r²SCAN ΔSCF predicts that a Ti atom (bonded to 1 H at 1.82 Å and 3 N at 2.05 to 2.11 Å; bonded to the added H; in the electrode's outer plane that the polarization points towards) at interstitial H (1.8 Å into the orthorhombic Hf0.5Zr0.5O2 from the electrode's outer plane that the polarization points towards) in a stack of orthorhombic Hf0.5Zr0.5O2 between TiN(111) electrodes (remark: atoms' shifts narrowly missed their lab check; one small model of the interface; the stack's own moments are left out) has a Ti 2p BE shift vs. the same atom without the defect of 0.18 eV.